| formula | space group | theory | remark | K_0 [GPa] |
|---|---|---|---|---|
| hexagonal Hf3Ti2In3 | P6_3/mcm, No. 193 | HSE06 | - | 115 |
| tetragonal K2MgSnS4 | I-42m, No. 121 | GGA-PBEsol | - | 27 |
| TiTaB3 | Cmcm | MACE-MPA-0 (machine-learned potential) | - | 311 |
| Ba2LaFeO6 | Fm-3m | HSE06 | not the ground state | 133 |
| tetragonal MgLaAgSi2 | I-4m2, No. 119 | PET-OMAD-S (machine-learned potential) | - | 79 |
| rhombohedral ScAl3Te6 | R3, No. 146 | GGA-PBEsol | - | 41 |
| monoclinic Pd8SnSb2 | C2/m, No. 12 | GGA-PBEsol | - | 157 |
| monoclinic Ba3Pd3Cu | C2/m, No. 12 | GGA-PBEsol | - | 37 |
| hexagonal InGa4Bi | P6/mmm, No. 191 | PET-OMat-S (machine-learned potential) | doubtful: it relaxed to a cell whose proportions differ from the given one's by over 8% | 48 |
| monoclinic Bi3SbS2Te4 | Pm, No. 6 | PET-OMAD-S+D3(BJ) (machine-learned potential) | - | 44 |
| Hf3Mn2Ag | P4/mmm | PET-OMat-S (machine-learned potential) | - | 125 |
| LaAsP | P21/c | PET-MAD-S 1.6 (machine-learned potential) | - | 60 |
| tetragonal RbCl2F | P4/mmm, No. 123 | PET-MAD-S 1.6 (machine-learned potential) | - | 22 |
| monoclinic PbGe3STe2Se | Cm, No. 8 | PET-OMat-S (machine-learned potential) | - | 30 |
| monoclinic Na2ScSbS4 | P2/m, No. 10 | GGA-PBEsol | - | 51 |
| monoclinic GaAlNSb | Cc, No. 9 | GGA-PBEsol | - | 99 |
| hexagonal MgScPt | P-62m, No. 189 | GGA-PBEsol | - | 103 |
| hexagonal Hf3GeN2 | P6_3/mmc, No. 194 | GGA-PBEsol | - | 208 |
| monoclinic In4AsNSb2 | Pm, No. 6 | PET-OMat-S (machine-learned potential) | - | 46 |
| monoclinic Cs2LaBiSe4 | P2/m, No. 10 | SevenNet-0 (machine-learned potential) | - | 31 |
| hexagonal MnFeCo6Ni6 | P-6, No. 174 | SevenNet-0 (machine-learned potential) | - | 156 |
| monoclinic MgHg2SeTe2 | Cm, No. 8 | PET-MAD-S 1.6 (machine-learned potential) | - | 41 |
| hexagonal La3Ir2PtSn3 | P-62m, No. 189 | PET-OMAD-S (machine-learned potential) | - | 107 |
| monoclinic ZrHf2Se3S3 | Cm, No. 8 | rev-vdW-DF2 | - | 35 |